Computed values

clean Mo(110), surface Mo atom (bonded to H and 10 Mo, and to Si of the adsorbate; level with the adsorbate-free surface's top heavy atom; one of 2 alike) beside the adsorbed product of the step SiH3(NiPr2) → SiH3* + NiPr2*, adsorbate coverage of 0.89 per nm² by r2SCAN ΔSCF on r2SCAN+rVV10 geometries (remark: its lab check passed, but had no case like this; the product may have lower forms) → Mo 3d5/2 core-electron binding energy (CEBE) from EF on a scale anchored to one measured line 227.64 eV, ΔBE(Mo 3d5/2) vs. the substrate peak -0.26 eV, initial-state contribution to the Mo 3d5/2 core-level shift relative to the substrate peak -0.21 eV, final-state contribution to the Mo 3d5/2 core-level shift relative to the substrate peak -0.05 eV
Ni-for-Se substitution in a freestanding 1T-phase PtSe2 monolayer by HSE (remark: such sites, shapes and spins missed their lab check) → total spin moment, charge state -2 2 μ_B, shortest Ni–Pt bond length, charge state -2 2.44 Å, Bader charge of the Ni atom in charge state -2 0.61 e
Al(acac)I2(ads) on IrAl(110) terminated by a mixed Al/Ir layer, acac: acetylacetonate by rev-vdW-DF2 (remark: some starts fell apart, so it may be short-lived) → longest C-C bond length in the adsorbate 1.51 Å, largest C-O bond length inside the adsorbate 1.41 Å, length of the Al–O bond in the adsorbed state 1.87 Å, largest Al-I bond length inside the adsorbate 2.77 Å
zinc blende GaN with Yb on 33.3% of the cation sites, stress-free, one quasi-random Ga32Yb16N48 cell by r2SCAN+rVV10 → effective coordination number (ECN) of Ga 4.0, average first-shell bond length of Ga 1.971 Å, effective coordination number (ECN) of Yb 4.0, average first-shell bond length of Yb 2.182 Å, effective coordination number (ECN) of N 3.7, average first-shell bond length of N 2.016 Å
amorphous multicomponent oxide with In, Ga and Zn cations in a mole ratio of 3:1:2, In atom (bonded to 6 O; 3.03 Å from the defect) at interstitial H (charge +1; as a hydroxyl; nearest metals Zn at 2.2 Å, Ga at 2.5 Å, Ga at 2.8 Å, Zn at 2.8 Å and In at 3.0 Å) by HSE06 on r2SCAN geometries (remark: such values missed their lab check, which had only other elements; a learned potential made the glass) → QCC C_Q for In-115 -301 MHz
clean Ru(0001), reaction SiMe3(NHSiMe3) → hmds* + H* (by N-H scission; SiMe3(NHSiMe3) = hexamethyldisilazane), slab cell with a surface area of 1.01 nm² by RPBE//r2SCAN+rVV10 (remark: not checked against measurements) → ΔEr for forming the adsorbed products from the non-interacting reactants, with the surface annealed 1.94 eV
a rearranged form of bare β-Ga2O3(010), after adsorbing 7.3 HCl per nm², 1.37 nm² cell by HSE06//r2SCAN+rVV10 (remark: a rebuilt layer, which a real surface needn't reach) → VBM of the upper half of the slab vs. vacuum -8.90 eV, vacuum-referenced CBM projected on the upper half of the slab -3.91 eV
ferroelectric orthorhombic phase of HfO2 with 75% Zr on cation sites, the dopants filling neighbouring cation layers perpendicular to [010] one after another, stress: 0, cell: Zr24Hf8O64, polarization switching: homogeneous, path: via tetragonal by HSE06 on r2SCAN+rVV10 geometries (remark: not checked against measurements) → polarization reversal barrier 49.9 meV per formula unit
amorphous form of InGaZnO4, Zn atom (bonded to 4 O; 2.23 Å from the defect) at an O vacancy holding one H (charge -1; as H on metal; the missing O was bonded to 2 In, 1 Ga and 1 Zn; nearest metals In at 1.6 Å, In at 2.0 Å, Zn at 2.2 Å, Ga at 3.3 Å and Ga at 3.4 Å) by HSE06 on r2SCAN geometries (remark: such values missed their lab check; a learned potential made the glass; metals trap two of the electrons, and in HSE06 such forms are almost never as stable as charge +1; the sign means little, as η is near 1) → nuclear quadrupole coupling constant C_Q of ⁶⁷Zn 30.9 MHz
H-covered GaN(0001), strained by +1.5% in its plane, reaction H* + H* → H2(g) (recombinative desorption) at two neighbouring top atoms (Ga-H and Ga-H), θ(H) = 3/4, in-plane cell area 1.08 nm² by transition-state theory on rev-vdW-DF2//r2SCAN+rVV10 (remark: r2SCAN+rVV10 missed its lab check on barriers) → log10 of the rate constant in s⁻¹ at 700 °C 2.8, log10 of the rate constant in s⁻¹ at 900 °C 4.9, log10 of the rate constant in s⁻¹ at 1100 °C 6.4
CH3CH(CH3)OH adsorbed on N/Ti-terminated TiN(100) by optB88-vdW//rev-vdW-DF2 (remark: the same calculation in rev-vdW-DF2 missed its lab check on binding energies) → harmonic Gibbs free energy of adsorption at 10 Pa and 200 °C 0.34 eV, harmonic Gibbs free energy of adsorption at 10 Pa and 300 °C 0.59 eV, harmonic Gibbs free energy of adsorption at 10 Pa and 400 °C 0.84 eV
4H-silicon carbide, point defect Zn_Si, 4H polytype, charge -1, spin 1/2, on the hexagonal site of Si, about Cs symmetry, nucleus: Si with 4 C at 1.86 to 1.90 Å, 1.86 Å from the atom with the most spin, mean of 2 alike by r2SCAN on HSE06 geometries (remark: the isotropic part lacks core polarization) → isotropic HFCC of ²⁹Si 23.9 MHz, ²⁹Si anisotropic hyperfine parameter b (with A∥ = a + 2b) -0.70 MHz
ZnO (zinc(II) oxide), (In_Zn + Sn_Zn) complex, charge +1, atom: Sn with 4 O at 2.06 to 2.20 Å, part of the defect by r²SCAN → net Bader charge on Sn in the ground state 1.68 e
the gas-phase dissociative ionization e⁻ + BH(OMe)2 → B(OMe)2⁺ + H + 2 e⁻ by PBE0-D3(BJ)//ωB97X-D3(BJ) (remark: not checked against measurements) → thermodynamic threshold energy at 0 K 10.47 eV
interstitial H near the interface of SiO2 on Si(110), 2.2 Å into the Si from interface 1, bonded to 2 Si at charge +1, bonded to 1 Si at charge -1, Fermi level at the VBM of Si, against H2 molecules by r²SCAN (remark: one site in one model; not checked against measurements) → defect formation energy E_f for q = +1 0.67 eV, defect formation energy E_f for q = 0 1.61 eV, defect formation energy E_f for q = -1 2.10 eV
Pca21-phase HfO2 with Ce on 6.25% of cation sites, the Ce dopants taking adjacent cation planes normal to the polar phase's c axis in succession, stress: 0, cell: Hf30Ce2O64, polarization reversal path: lowest found without constraints, formula units switched: 32 by r2SCAN+rVV10 (remark: not checked against measurements) → polarization reversal barrier 63.3 meV per formula unit
non-crystalline Ga-Zn oxide of metal composition Ga:Zn = 1:5, O atom (bonded to 2 Ga and 1 Zn; to 1 Ga and 3 Zn without the defect; 1.91 Å from the defect) at an O vacancy holding two H (charge +2; as one H on metal and a hydroxyl; the missing O was bonded to 2 Ga and 1 Zn; nearest metals Ga at 1.4 Å, Zn at 1.9 Å, Ga at 2.3 Å, Zn at 3.6 Å and Zn at 3.6 Å) by r²SCAN (remark: not checked against measurements; a learned potential made the glass; includes a lasting rearrangement of the glass; without the cell's charged background, about 0.2 eV higher per unit of positive charge; with the core hole its sign may differ) → initial-state ΔBE(O 1s) vs. the O mean in the defect-free film 0.13 eV, defect-induced initial-state shift in the O 1s binding energy of the same atom -0.11 eV
diffusion of the Al interstitial or interstitialcy along the Σ13 (510)[001] symmetric tilt grain boundary in diamond-cubic Si, charge +1 by HSE (remark: not checked against measurements; no finite-size charge correction; not relaxed in its magnetic state) → lowest-direction migration energy relative to bulk 0.25 eV
Sn(NMe2)4 adsorbed on bare Rh(111), coverage 1.01 per nm², reacted: split into SnC6H18N3 (on Rh) and C2H6N (on Rh), 1 Sn-N bond opened by vdW-DF2 (remark: the same calculation in r2SCAN+rVV10 missed its lab check; other products may be lower) → E_ads for reactive adsorption from the gas phase (negative if exothermic) -3.24 eV
beta-silicon nitride, point defect Mn_Si by r2SCAN with HSE06 band edges (remark: this method missed its lab check on levels) → ZPL for capture of a valence-band hole (initial charge state -2) 3.29 eV, relaxation energy E_rel (hole capture, initial charge -2) 0.73 eV, average phonon energy ⟨ħω⟩ for hole trapping at a defect of charge -2 101 meV, S (Huang–Rhys, lower bound) for h⁺ capture at q = -2 7.2, classical barrier height Eb for nonradiative h⁺ capture at q = -2 2.24 eV, emission linewidth at 300 K for hole capture by the -2 charge state 0.65 eV
amorphous multicomponent oxide with In, Ga and Zn cations in a mole ratio of 1:3:6, O atom (bonded to 2 In and 1 Zn; 3.19 Å from the defect) at an O vacancy holding one H (charge +1; as H on metal; the missing O was bonded to 1 Ga and 3 Zn; nearest metals Ga at 1.7 Å, Zn at 2.1 Å, Zn at 2.4 Å, Zn at 2.8 Å and Zn at 3.3 Å) by LAK on r2SCAN geometries (remark: such values missed their lab check; a learned potential made the glass) → ¹⁷O quadrupolar coupling constant C_Q 5.36 MHz
splitting of adsorbed CH into C and H adatoms on Co/Si-terminated CoSi2(110) by harmonic transition-state theory on rev-vdW-DF2 (remark: this method missed its lab check on barriers) → log₁₀ of the forward rate constant kf (s⁻¹) at 200 °C -4.4, log₁₀ of the forward rate constant kf (s⁻¹) at 300 °C -1.3, log₁₀ of the forward rate constant kf (s⁻¹) at 400 °C 0.9, log10 kb (s⁻¹ per site, unit coverages) at 300 °C 5.9
β-Ga2O3 (C2/m) with substitutional H_O at a concentration of 1.6×10²¹ cm⁻³ (2.78% of O sites), neutral dopant in a periodic supercell, site coordinated by 3 Ga (1 tetrahedral), undoped r2SCAN lattice parameters, Cs site symmetry, without SOC by r²SCAN (remark: the same calculation in HSE06 missed its lab check; another form is close in energy, and other methods may prefer it) → calculated Δ(EC − EV) on doping for the host-like band edges 0.221 eV
C [Fd-3m], Ca on C's site by DD-RSH-CAM → full width at half maximum of the emission band at 300 K for electron capture at charge 0 0.42 eV
non-crystalline Ga-Zn oxide of metal composition Ga:Zn = 1:2, O atom (bonded to 1 Ga and 3 Zn; 3.01 Å from the defect) at interstitial H (charge -1; as a hydroxyl; nearest metals Zn at 2.5 Å, Zn at 2.7 Å, Zn at 2.8 Å, Ga at 2.9 Å and Ga at 3.0 Å) by HSE06 on r2SCAN geometries (remark: such values missed their lab check; a learned potential made the glass; it may ionize in a larger cell; metals trap two of the electrons, and in HSE06 such forms are almost never as stable as charge +1) → ¹⁷O quadrupolar coupling constant C_Q -1.69 MHz
cubic LuTl3 [#221], relaxed using the r2SCAN functional by LAK + Boltzmann transport with a constant relaxation time (remark: the same calculation in r2SCAN missed its lab check on Hall coefficients for a constant mean free path) → ordinary RH at 295 K (low-field limit, negative if electron-like) -2.31 ×10⁻¹⁰ m³/C
hexagonal Ta2AlC [#194], point defect Ru_i by PBEsol on r2SCAN geometries (remark: not checked against measurements) → dissolution energy of Ru, referenced to bulk Ru 1.48 eV
Mg at the Rh/α-Al2O3 coincidence phase boundary, (111) plane of Rh against the Al-terminated (0001) plane of α-Al2O3, one solute atom per 0.75 nm², with Al2O3 strained -2.2% and -2.2% to fit a 3:1 surface-cell match at 30° rotation by r²SCAN (remark: not checked against measurements; an idealized interface, with no sites tried inside the Al2O3; the cell's two interfaces act on each other across the thin layer; a lower structure may exist; a lower, rearranged form isn't counted; the host has moments that may be an artifact) → minimum segregation energy over all sites, relative to a substitutional site in bulk Rh (negative if bound) -0.42 eV
gas-phase dissociative electron attachment e⁻ + SiH3(OiPr) → SiH3 + OiPr⁻ by B2GP-PLYP-D3(BJ)//ωB97X-D3(BJ) (remark: not checked against measurements) → thermodynamic threshold energy at 0 K 2.99 eV
monoclinic HfO2 [P21/c], Na on Hf's site, net spin 2 μB at charge +1 and 1 μB at charge 0 by HISS (remark: the same atoms are lower as another defect; from an extrapolated curve; such values missed their lab check) → lattice relaxation energy in charge state +1, starting from the relaxed structure of charge state 0 1.49 eV
the gas-phase dissociative electron attachment e⁻ + InBr3(PMe3) → InBr2(PMe3)⁻ + Br by r2SCAN-D4//ωB97X-D3(BJ) (remark: not checked against measurements) → thermodynamic threshold energy at 0 K 0.99 eV
V_OH defect (one H inside an O vacancy) in a-In-Ga-Zn-O with In:Ga:Zn = 3:2:1, mean over 4 sites with 2 In + 1 Ga + 1 Zn around the site, Fermi level at the conduction band minimum, against ½O2 and ½H2 by HSE (remark: a learned potential made the glass; not checked against measurements; some of its traps are shallow in r2SCAN, and may ionise in a larger cell) → E^f (q = -1) 4.74 eV